First-principles data

Crystal & Symmetry & Theory & Theoretical minimum vertical band gap [eV] \\
\hline
NaBaLaCl6 (sodium barium lanthanum chloride) & P3 & PBEsol & 3.921 \\
SnGe2Te3 & Cm & LDA & 0.245 \\
Lu2Zr2O7 (lutetium zirconium oxide) & C2/m & HSE06 & 5.938 \\
InAl2BP4 & R3m & TPSSh & 0.960 \\